First-principles data

According to rev-vdW-DF2, the band of the Si-O stretch of OH bonded to Si (mixed with the motion of the slab's own bonds; 4 modes per cell) at the reacting site after the step In-O-H* + HfCl4 → In-O-HfCl3* + HCl (earlier: InMe3 binds at O-H and loses Me as CH4, then H2O replaces the grafted group's Me with OH, releasing CH4 (twice)) on α-cristobalite SiO2(101) with 4.9 single silanols per nm² (1.6 nm² cell) (remark: such values missed their lab check in r2SCAN+rVV10; the product may have lower forms) has an intensity-weighted ⟨ν̃_harm⟩ of 940 cm^-1.